| Compound | Functional | Remark | Binding energy (positive if they attract) (between neutral defects) [eV] |
|---|---|---|---|
| pair of substitutional C atoms on adjacent top and bottom Se sites in freestanding monolayer 2H-WSe₂ | rev-vdW-DF2 | not checked against measurements | 0.09 |